compound  space group  functional  average volume per atom [A^3/atom]
La$_3$Mg$_2$Be$_4$P$_3$N$_{12}$  C2  HSE06  11